DFT results

| formula | system | functional | remark | result |
|---|---|---|---|---|
| low-density amorphous InGaZnO₄ (5.53 g/cm³) | In atom (bonded to 5 O; 3.87 Å from the defect) at interstitial H (charge -1; as H on metal; nearest metals Zn at 1.7 Å, In at 1.9 Å, Zn at 2.9 Å, In at 2.9 Å and In at 3.4 Å) | r2SCAN | such values missed their lab check, which had only other elements; a learned potential made the glass; usually not the lowest form at this charge | C_Q (e²qQ/h) of ¹¹⁵In 278 MHz; quadrupolar asymmetry parameter ηQ 0.70 |
| amorphous In-Zn oxide (In:Zn = 1:1) | In atom (neighbours O at 2.08, 2.15, 2.16 and 2.19 Å; H at 1.85 Å; nearest metal Zn at 2.97 Å; 1.85 Å from the defect) at an O vacancy holding two H (charge +2; as one H on metal and a hydroxyl; the missing O was bonded to 2 In and 1 Zn; nearest metals Zn at 1.9 Å, In at 2.0 Å, In at 2.3 Å, In at 3.2 Å and In at 3.4 Å) | HSE06 on r2SCAN geometries | such values missed their lab check, which had only other elements; a learned potential made the glass | C_Q (e²qQ/h) of ¹¹⁵In 110 MHz; quadrupolar asymmetry parameter ηQ 0.35 |
| amorphous In₂O₃ | In atom (bonded to 5 O; to 6 O without the defect; 2.47 Å from the defect) at an O vacancy holding one H (charge -1; as H on metal; the missing O was bonded to 3 In; nearest metals In at 2.1 Å, In at 2.4 Å, In at 2.5 Å, In at 3.2 Å and In at 3.6 Å) | LAK on r2SCAN geometries | such values missed their lab check, which had only other elements; a learned potential made the glass; it may ionize in a larger cell; metals trap two of the electrons, and in HSE06 such forms are almost never as stable as charge +1; includes a lasting rearrangement of the glass; the sign means little, as η is near 1 | C_Q (e²qQ/h) of ¹¹⁵In -231 MHz |